Crystal & Symmetry & System & Functional & Remark & Result \\
\hline
Li$_{6}$TeS$_{2}$ & P3$_{1}$12 & (0001) face & DD-RSH-CAM, as a correction to r2SCAN & - & E$_{vac}$ − E$_{CBM}$ (DD-RSH-CAM) 1.03 eV; ionisation potential of the most stable crystal face calculated with DD-RSH-CAM 5.37 eV \\
Cu$_{4}$Hf$_{3}$S$_{8}$ & P4$_{3}$32 & - & HSE & - & calculated energy gap 0.55 eV \\
TiAs$_{2}$O$_{5}$ & P2$_{1}$/c & - & HSE & - & calculated E$_{gap}$ with SO coupling 4.63 eV; energy relative to competing phases 38 meV atom⁻¹ \\
B-V$_{2}$O$_{5}$ & C2/c & - & r2SCANh & - & net spin moment 0.00 μ_B/atom \\
Cs$_{2}$AuH$_{2}$ & I4/mmm & (114) face & r2SCAN+rVV10 & - & surface energy σ 0.26 J/m2 \\
Nd$_{4}$Si$_{4}$O$_{5}$N$_{6}$ & P2$_{1}$3 & - & r²SCAN & 4f moments left out & net spin moment 0.00 μ_B/atom \\
ZnPtTeO$_{6}$ & P312 & - & DD-r2SCANH with spin-orbit coupling & - & calculated energy gap 3.66 eV \\
Ni$_{18}$Rh$_{2}$O$_{21}$ & C2/m & - & r2SCAN+U & - & bulk modulus B$_{0}$ 204 GPa \\
Ni2AsP & P21/c & - & r²SCAN & - & calculated density 6.93 g/cc; energy relative to competing phases 51 meV atom⁻¹; atomisation energy per atom 4.26 eV atom⁻¹; density of states at the Fermi level 0.33 per eV per atom \\
Ac$_{4}$Si$_{3}$ & I$\bar{4}$3d & (321) face & r2SCAN+rVV10 & - & surface energy σ 1.05 J/m2 \\
LiNiAlBr6 & C2 & - & r²SCAN & the magnetic order is undecided & largest local moment 1.55 μB; magnetization 0.10 T; energy gain of the FM state over the most stable alternative spin configuration -1 meV per magnetic atom \\
HgZn$_{2}$BeTe$_{4}$ & I$\bar{4}$2m & - & r²SCAN & - & net spin moment 0.00 μ_B/atom \\
Ni$_{3}$Rh$_{2}$O$_{6}$ & C2/m & - & r2SCAN+U & - & shear modulus G 83 GPa; Young's modulus 217 GPa \\
Co10Ni3Si30 & R-3m & - & r²SCAN & - & formation energy -0.35 eV atom⁻¹ \\
AuRhS$_{2}$ & R$\bar{3}$m & (01$\bar{1}$2) face & r2SCAN+rVV10 & - & surface energy σ 0.82 J/m2 \\
SrCa$_{2}$GeS$_{4}$ & Cm & - & r²SCAN & - & atomic volume 24.4 Å³ per atom \\